crystal  symmetry  case  method  remark  result
gas-phase dissociative electron attachment e⁻ + LaH(NEtMe)2 → LaH(NEtMe)⁻ + NEtMe  -  -  ωB97M-V//ωB97X-D3(BJ)  not checked against measurements  thermochemical threshold at 0 K 2.95 eV
Si(OEt)4 adsorbed on chlorinated rutile TiO2(110), with 2.6 terminal Cl and 2.6 bridging Cl per nm²  -  non-dissociative adsorption, θ = 0.87 nm⁻²  ωB97M-V//r²SCAN+rVV10  not checked against measurements; depends on the slab's thickness  E_slab+ads − E_slab − E_ads,free -1.22 eV
amorphous ternary oxide containing indium and zinc in a mole ratio of 1 to 5  -  H atom (neighbours Zn at 1.69 Å (which has 3 O), Zn at 1.72 Å (3 O); nearest O at 2.46 and 2.69 Å; H at 1.53 Å) at two interstitial H from a split H2 (charge 0; as one H on metal and a hydroxyl; the metals nearest to either H are Zn at 1.7 Å, Zn at 1.7 Å, Zn at 2.3 Å, Zn at 2.4 Å and Zn at 2.6 Å)  LAK on r²SCAN geometries  such values missed their lab check, which had only other elements; a learned potential made the glass; the sign means little, as η is near 1  C_Q(²H) -0.047 MHz; electric field gradient asymmetry parameter 0.94
Bi on Ru's site in amorphous Ru50Zr50  -  mean over sites  r2SCAN  not checked against measurements; a learned potential made the glass; sites were chosen for an easy hop of the host's atom  binding energy to a neighboring Ru vacancy (positive = attractive) 0.34 eV
the reaction Al(C2H5)2F* → Al(C2H5)2* + F* on Al-terminated D023-ZrAl3(110)  -  -  RPBE//rev-vdW-DF2  a reactant or product has no intact minimum  intrinsic activation energy of the surface step, from the adsorbed reactant 0.42 eV; saddle-point energy with respect to the gaseous reactant -0.29 eV
amorphous ternary oxide containing indium and gallium in a mole ratio of 1 to 2  -  O atom (bonded to 1 In and 2 Ga; 3.09 Å from the defect) at an O vacancy holding two H (charge +2; as one H on metal and a hydroxyl; the missing O was bonded to 2 In and 1 Ga; nearest metals Ga at 1.9 Å, In at 2.7 Å, Ga at 3.0 Å, Ga at 3.2 Å and In at 3.4 Å)  r2SCAN  not checked against measurements; a learned potential made the glass; without the cell's charged background, about 0.2 eV higher per unit of positive charge; with the core hole its sign may differ  initial-state O 1s core-level binding energy shift relative to the O average in the defect-free film -0.24 eV; initial-state oxygen 1s core-electron binding energy minus that of the same atom without the defect 0.26 eV
Si2H6(ads) → SiH3SiH2(ads) + H(ads) on TaSi2(10-12) (Si termination, Br precoverage 7.9 nm⁻²)  -  lateral cell area: 1.53 nm²  RPBE//rev-vdW-DF2  the layer has a lower arrangement that the search missed; the saddle has no imaginary mode on a rigid slab; the surface itself rearranges; the layer rearranges into a higher form than its reference, and a lower one may exist; may include a further rebuilding of the surface; DFT didn't follow the whole path  saddle-point energy with respect to the gaseous reactant 2.13 eV
C2/m β-Ga2O3 with 4.17% Te-for-Ga substitution (1.6×10²¹ dopants per cm³)  -  dopants: neutral and periodic, site neighbors: 6 O, lattice: undoped r2SCAN, site symmetry: m, SOC: off  r2SCAN  not checked against measurements; another form is close in energy, and other methods may prefer it; the conduction band edge is ill-defined  doping-induced shift of the lowest sublevel of the split conduction band edge (majority spin) -2.353 eV; spectral weight of the lowest-energy component of the split conduction band edge Ec for majority-spin electrons 21 %; 2nd-lowest majority-spin CBM sublevel shift (doped minus undoped) 0.088 eV; majority-spin spectral weight of the second-lowest split conduction-band-edge level 9 %; doping-induced shift of the third-lowest level into which the conduction band edge splits, majority spin 0.420 eV; SW of the third-lowest conduction-band-edge sublevel, majority spin 68 %
isolated Cs atom on free-standing monolayer h-BN with a four-atom hole (one N and its 3 neighbours) passivated by one H on each of its 6 rim atoms  -  -  rev-vdW-DF2 on r²SCAN+rVV10 geometries  not checked against measurements  penetration barrier through the sheet from the landing site 2.56 eV
ZrO2:Ti (12.5 cat%) in the monoclinic P21/c phase  -  lattice-matched to the polar phase's (001) plane under -2% biaxial strain, own minimum-energy orientation, cation disorder from a single Zr28Ti4O64 SQS  HSE06 on r²SCAN+rVV10 geometries  not checked against measurements  energy relative to the polar orthorhombic Pca2_1 film -56.4 meV per formula unit
α-Al2O3  R-3c  vanadium diffusing interstitially, path: the lowest for long-range travel along one line, charge +2  PBEsol  the supercell may bias an open shell's anisotropy; not checked against measurements  biaxial strain sensitivity of the activation energy for migration, (001) plane, tension positive -119 meV/%; minimum strain derivative of the migration barrier over orientations, uniaxial stress along [100] (tensile strain positive) -67 meV/%; max. dE_m/dε over orientations (uniaxial stress ∥ [100], tensile ε > 0) -20 meV/%
amorphous ternary oxide containing indium and gallium in a mole ratio of 1 to 5  -  17 O atoms (those within 4 Å of the defect) at an O vacancy holding one H (charge -1; as H on metal; the missing O was bonded to 1 In and 2 Ga; nearest metals Ga at 1.7 Å, In at 1.9 Å, Ga at 2.1 Å, Ga at 3.1 Å and Ga at 3.6 Å)  r2SCAN  not checked against measurements; a learned potential made the glass; metals trap two of the electrons, and in HSE06 such forms are almost never as stable as charge +1; without the cell's charged background, about 0.2 eV higher per unit of positive charge  initial-state contribution to the mean oxygen 1s binding-energy shift from the same atoms in the absence of the defect -0.13 eV
monoclinic HfO2  P21/c  Sn on Hf's site next to Sn on Hf's site, charge +1, spin 1/2, about C1 symmetry, nucleus: Hf with 7 O at 2.03 to 2.21 Å, 2.18 Å from the atom with the most spin  r²SCAN on HSE06 geometries  the isotropic part lacks core polarization  isotropic hyperfine coupling constant of ¹⁷⁷Hf -14.6 MHz; dipolar ¹⁷⁷Hf hyperfine coupling constant T (A∥ = a_iso + 2T) -0.53 MHz
wurtzite AlN alloyed with B and Gd at 8.33% and 8.33% of the cation sites, respectively  -  zero external stress, random alloy modelled by one Al40B4Gd4N48 SQS  r2SCAN  the same calculation in HSE06 missed its lab check; 4f levels left out  theoretical energy gap (counting any defect levels) 3.85 eV
rutile SnO2  P42/mnm  Zn on Sn's site next to Zn on Sn's site, charge -3, spin 1/2, about Cs symmetry, nucleus: Zn with 6 O at 2.01 to 2.15 Å, part of the defect, 2.15 Å from the atom with the most spin  HSE06  the isotropic part lacks core polarization  isotropic hyperfine coupling constant of ⁶⁷Zn -8.43 MHz; axial hyperfine parameter b(⁶⁷Zn) (where A∥ = a + 2b) -0.43 MHz
CoSi2  Fm-3m  cleavage along a (111) plane doped with Se at Si sites, C1 fluorite type, Se density 2.05 nm⁻² (1/4 planar primitive cells), cell kept neutral, split between atomic planes 1.53 Å apart, Si as the outermost layer on each side  r2SCAN  not checked against measurements  change in rigid work of separation per Se atom relative to the pure crystal -2.17 eV; maximum traction under rigid separation 25.4 GPa; relative change in peak traction with respect to the pure crystal -17.5 %
reaction Mo(CH2CHCH2)Cp(CO)* → MoCp(CO)* + CH2CHCH2* on Mo(321)  -  -  harmonic transition-state theory on r²SCAN+rVV10//rev-vdW-DF2  the same calculation in rev-vdW-DF2 missed its lab check on barriers; an adsorbate's ring lies on the surface, and has nearly left its metal  log10(k1/s⁻¹), forward step, T = 200 °C 7.9; log10(k1/s⁻¹), forward step, T = 300 °C 8.9; log10(k1/s⁻¹), forward step, T = 400 °C 9.6
Zn(C2H5)2F(ads) → Zn(C2H5)2(ads) + F(ads) on the W(110) surface  -  -  harmonic transition-state theory on RPBE//rev-vdW-DF2  an adsorbate has partly split; further bonds break past the saddle  log10(k1/s⁻¹), forward step, T = 200 °C 13.0; log10(k1/s⁻¹), forward step, T = 300 °C 13.1; log10(k1/s⁻¹), forward step, T = 400 °C 13.1
SiH3(NMe2) adsorbed on β-Si3N4(10-10) with 4.5 NH2 and 4.5 NH per nm²  -  coverage 0.76 per nm², intact  rev-vdW-DF2//r²SCAN+rVV10  not checked against measurements  E_slab+ads − E_slab − E_ads,free -0.48 eV
aqueous cleavage of the Si-O bond of Si(OH)F2-OH by HF2⁻ with NH4⁺  -  3 additional explicit water molecules, 1 M preassociated etchant, associative pathway  ωB97M-V/SMD//B3LYP-D4  this method missed its lab check  in vacuo electronic energy contribution to the free energy of activation at 25 °C 66.8 kJ/mol; implicit solvation contribution to the free energy barrier at 25 °C -31.5 kJ/mol; ZPE part of the Gibbs barrier (25 °C) -0.5 kJ/mol; thermal enthalpy contribution to the Gibbs free energy of activation at 25 °C 1.8 kJ/mol; -TΔS term in the Gibbs free energy barrier at 25 °C -3.4 kJ/mol
MoN  Pnma  Ir migration by the interstitial mechanism, axes b < c < a  r2SCAN  -  QTAIM charge of Ir in the ground-state configuration 0.16 e; local magnetic moment on Ir in the most stable configuration 0 μB; defect relaxation volume in the ground state 22.7 Å³; shortest Ir-N distance in the lowest-energy state 1.91 angstrom; shortest Ir-Mo distance in the lowest-energy state 2.45 angstrom
hexagonal GaN  -  B(Ga)-Fe(Ga) pair, charge 0, spin 5/2, about C1 symmetry, nucleus: Fe with 4 N at 1.95 to 2.02 Å, part of the defect and with the most spin  r²SCAN on HSE06 geometries  -  Voronoi atomic spin population ρ 3.995 electrons
surface reaction CH3CH2OH_ads → CH3CHOH_ads + H_ads on Ru(0001) with 5.9 × 10¹⁴ cm⁻² of preadsorbed Cl  -  lateral cell area: 1.02 nm²  harmonic transition-state theory on RPBE//rev-vdW-DF2  any barrier to entering the layer is left out  log10 γ (reaction probability per gas-phase collision with the surface, no blocking by the layer, 300 °C) -13.5
rhombohedral AlLaO3  R-3c  Mg(Al) defect, under the most favourable growth conditions for the dopant, Δμ_Mg = -4.85 eV and Δμ_Al = -7.22 eV relative to the elemental phases  r²SCAN with HSE06 band edges + a polaron self-interaction correction  not checked against measurements  defect formation energy at the valence band maximum (q = 0) 1.57 eV